Compound, Space group, Case, Method, Remark, Result
I/ZrN(100) with 4.8 I atoms nm⁻² adsorbed on the originally clean surface, -, surface area of 0.84 nm² per cell, rev-vdW-DF2//r²SCAN+rVV10, -, work function (WF) 5.41 eV; Φ(modified) − Φ(unmodified) 2.68 eV
acac adlayer/RuAl(110) (Al/Ru termination), -, "1.77 nm² cell, acac: acetylacetonate", rev-vdW-DF2, -, work function Φ at 2.3 nm⁻² 3.83 eV; average Bader charge per adsorbate at a coverage of 2.3 nm⁻² -1.73 e; work function Φ at 2.8 nm⁻² 3.69 eV; average Bader charge per adsorbate at a coverage of 2.8 nm⁻² -1.66 e; work function Φ at 3.4 nm⁻² 4.16 eV; average Bader charge per adsorbate at a coverage of 3.4 nm⁻² -1.51 e
PdSi (palladium monosilicide), No. 62, "free-standing wire, 0.43 nm across and running along [001],, 6-atom Pd3Si3 repeat unit", RPBE on rescaled r²SCAN geometries, this method missed its lab check on elements' work functions; partly reconstructed from the ideal cut; counted from a Fermi level inside its gap, WF 4.26 eV
an adlayer of C2H5 on Al/Cu-terminated θ-CuAl2(101), -, 1.41 nm² cell, rev-vdW-DF2, "the surface itself rearranges; at best metastable in rev-vdW-DF2; may be far too high, as forms that rebuild the surface were set aside", work function Φ at 9.2 nm⁻² 3.90 eV; average Bader charge per adsorbate at a coverage of 9.2 nm⁻² -0.64 e; work function Φ at 9.9 nm⁻² 3.91 eV; average Bader charge per adsorbate at a coverage of 9.9 nm⁻² -0.62 e